Computed values

Calculations on a single Co adatom on one layer of pseudomorphic Ru on Ta(110) with transition-state theory on RPBE (remark: not checked against measurements; it's partly embedded in the top layer; functionals disagree on its spin; the clean slab's structure differs between functionals; the added element's arrangement is assumed; the prefactor is assumed, and may be tenfold off) yield a k_ex per path, adatom ↔ surface atom (T = 25 °C) of 3100 s⁻¹, a k_ex per path, adatom ↔ surface atom (T = 100 °C) of 290000 s⁻¹, a k_ex per path, adatom ↔ surface atom (T = 250 °C) of 5.5e+07 s⁻¹ and a k_ex per path, adatom ↔ surface atom (T = 400 °C) of 1.1e+09 s⁻¹. With transition-state theory on r2SCAN+rVV10, we obtain for a single Mo adatom on Cu(111) with Ti in a quarter of its top layer (remark: not checked against measurements; the added element's arrangement is assumed; the prefactor is assumed, and may be tenfold off) a k_ex per path, adatom ↔ surface atom (T = 25 °C) of 15 s⁻¹, a k_ex per path, adatom ↔ surface atom (T = 100 °C) of 3300 s⁻¹, a k_ex per path, adatom ↔ surface atom (T = 250 °C) of 1.5e+06 s⁻¹ and a k_ex per path, adatom ↔ surface atom (T = 400 °C) of 4.3e+07 s⁻¹.